Calculated properties

According to LAK on r2SCAN geometries, a Ga atom (bonded to 5 O; 3.15 Å from the defect) at an O vacancy (charge +2; the missing O was bonded to 2 Ga and 1 Zn; nearest metals Zn at 1.6 Å, Ga at 2.3 Å, Ga at 2.3 Å, Ga at 2.6 Å and Ga at 3.2 Å) in amorphous-phase InGaZnO4 (remark: such values missed their lab check; a learned potential made the glass) has a ⁷¹Ga quadrupolar coupling constant C_Q of -17.3 MHz.